Mn₄Co₃Ni (No. 123) | MACE-MPA-0 (machine-learned potential) | G_VRH 93.41 GPa | isotropic Young's modulus in the Voigt–Reuss–Hill (VRH) scheme 236.9 GPa | C11 239.9 GPa | C12 135.0 GPa | C13 133.8 GPa | C33 248.8 GPa
Cd₄ZnO₅ (No. 160) | r2SCAN | G_VRH 17.21 GPa | isotropic Young's modulus in the Voigt–Reuss–Hill (VRH) scheme 49.10 GPa | C11 136.2 GPa | C12 89.94 GPa | C13 93.52 GPa | C33 184.1 GPa
Rb4O8I3Cl (Imm2) | MACE-MPA-0 (machine-learned potential) | G_VRH 9.04 GPa | isotropic Young's modulus in the Voigt–Reuss–Hill (VRH) scheme 23.44 GPa | ω_max(Γ) of the simulation cell 756.7 cm^-1 | RbO₂Cl–RbO₂I mixing energy (Cmcm endmembers as reference) 18.00 meV per atom | Poisson's ratio (Voigt–Reuss–Hill average) 0.297 | polycrystalline longitudinal sound velocity 2.800 km s⁻¹
Si₃Ge₂C (No. 36) | GFN1-xTB (tight binding) | G_VRH 56.01 GPa | isotropic Young's modulus in the Voigt–Reuss–Hill (VRH) scheme 143.8 GPa | SiC–SiGe mixing energy (P63mc endmembers as reference) 34.79 meV per atom | Poisson's ratio (Voigt–Reuss–Hill average) 0.283 | empirically predicted hardness HV 8.458 GPa | polycrystalline longitudinal sound velocity 7.083 km s⁻¹